DFT results

Crystal & Symmetry & Theory & Direct absorption at 589 nm [per μm] & Efficiency of an ideal solar cell 0.5 μm thick by direct absorption [%] \\
\hline
Rb2KWF6 & Fm-3m & r2SCAN+U shifted to the HSE06 gap & 0.00 & 0.1 \\
AgBi5S8 & F-43m, cubic & r2SCAN+rVV10 shifted to the HSE06 gap & 0.00 & 16.7 \\
Hg2Nb2O7 & Fd-3m, cubic & r2SCAN shifted to the HSE06 gap & 0.00 & 6.4 \\
ordered Ge0.125Si0.875 & P-43m, cubic & r2SCAN shifted to the HSE06 gap & 0.26 & 6.1 \\
RbKHgSe & F-43m, cubic & r2SCAN+rVV10 shifted to the HSE06 gap & 0.00 & 8.1 \\
TlPd3O4 & Fm-3m & r2SCAN shifted to the HSE06 gap & 0.00 & 7.8 \\
Tl2ZnVF6 & Fm-3m & r2SCAN+U shifted to the HSE06 gap & 0.00 & 1.5 \\
Fr2NaAmBr6 & Fm-3m, cubic & r2SCAN+rVV10 shifted to the HSE06 gap & 0.00 & 5.4 \\